DFT results

[r2SCAN meta-GGA] N on O's site in amorphous Ga2O3, at an O site originally bonded to Ga at 1.84 Å, Ga at 1.84 Å, Ga at 1.91 Å, Fermi level at the conduction band minimum, against ½N2 and ½O2 (remark: a learned potential made the glass; not checked against measurements, and a related check on crystals missed; one site in one model; may include the glass's own relaxation): energy of formation for charge state +1 = 6.41 eV, energy of formation for charge state -1 = 2.98 eV
[HSE06 hybrid DFT] O at an interstitial site in amorphous In-Ga-Zn oxide (In:Ga:Zn = 10:1:1 at. ratio), peroxide-type site, coordination in charge state 0: O_a (Ga 1.87 Å, In 2.24 Å), O_b (In 2.21 Å, In 2.30 Å), Fermi level: CBM, reference: ½O2 (remark: a learned potential made the glass; not checked against measurements, and a related check on crystals missed; a single hole may be bound too weakly; one site in one model): energy of formation for charge state -1 = 1.32 eV
[optB88-vdW//rev-vdW-DF2] CH3NHC adsorbed on Ir(111) (remark: the same calculation in rev-vdW-DF2 missed its lab check): ΔE_form with CH4, NH3 and H2 gases as the energy reference = 1.20 eV
[optB88-vdW//rev-vdW-DF2] atomic Ni adsorbed on Al/Ni-terminated NiAl(110) precovered with 4.3 CN per nm², cell cross-section 0.94 nm^2 (remark: the same calculation in rev-vdW-DF2 missed its lab check on clean surfaces; the search may have missed a lower arrangement of the layer): E_f vs. bulk Ni = -0.15 eV, change in E_ads with respect to the pristine surface (positive = less strongly bound) = -1.07 eV
[HSE06 (relaxed in HSE06)] low-density amorphous InGaZnO4 (5.53 g/cm³) with one O atom replaced by F, O site with d(O–Zn) = 1.82 Å, d(O–Ga) = 1.90 Å and d(O–In) = 2.21, 2.49 Å in the defect-free cell, ε_F at CBM, μ = ½E(F2) and ½E(O2) (remark: a learned potential made the glass; not checked against measurements; one site in one model; includes a lasting rearrangement of the glass): energy of formation for charge state -1 = 0.78 eV
[r²SCAN+rVV10//rev-vdW-DF2] MoO2(CH3)I adsorbed on the Mo(110) surface (remark: the same calculation in rev-vdW-DF2 missed its lab check): energy of formation from Mo(s), CH4(g), HI(g), H2O(g) and H2(g) = -4.56 eV
[optB88-vdW//rev-vdW-DF2] Ru(CH3CH(CH2)CH3)Cl3 adsorbed on Al-terminated RuAl(100) (remark: the same calculation in rev-vdW-DF2 missed its lab check): formation energy taking Ru(s), CH4(g), HCl(g) and H2(g) as the reference states = -2.05 eV
[r²SCAN+rVV10//rev-vdW-DF2] SiH3SiH2SiH2 adsorbate on CoSi2(111), Si-terminated (remark: the same calculation in rev-vdW-DF2 missed its lab check; a pose with a barely broken bond is lower; some starts fell apart, so it may be short-lived): ΔE_f [SiH4(g)/H2(g) reference] = -1.11 eV
[optB88-vdW//rev-vdW-DF2] CHCHCH adsorbed on the Hf/N-terminated HfN(100) surface (remark: the same calculation in rev-vdW-DF2 missed its lab check; the program warned about an electronic state): ΔE_f [CH4(g)/H2(g) reference] = 3.01 eV
[r²SCAN+rVV10//rev-vdW-DF2] MoO2(NH3) adsorbed on Mo/N-terminated β-Mo2N(001) (remark: the same calculation in rev-vdW-DF2 missed its lab check): formation energy taking Mo(s), NH3(g), H2O(g) and H2(g) as the reference states = -3.37 eV
[rev-vdW-DF2] SiHOC(CH3)(CHC(CH3)(O))(ads) on Ru(10-15) (remark: this method missed its lab check; a bond is so stretched that an adsorbate may be little more than its pieces; some starts fell apart, so it may be short-lived): formation energy referenced to gas-phase CH4, H2O, SiH4 and H2 = 0.86 eV
[HISS] substitutional F on the O site in amorphous In-Ga-O (In:Ga = 3:1), at an O site with original bond lengths of 1.93 and 1.93 Å (Ga–O) and 2.13 Å (In–O), E_F at the CBM, relative to ½F2 and ½O2 (remark: a learned potential made the glass; not checked against measurements; one site in one model): energy of formation for charge state +1 = -1.05 eV, energy of formation for charge state -1 = 2.32 eV